Calculated properties

We ran DFT (r2SCAN) on NbNiCo4 [F-43m, cubic] (remark: without LO-TO splitting) and found that its highest phonon wavenumber at q = 0 (without LO–TO splitting) is 390 cm^-1.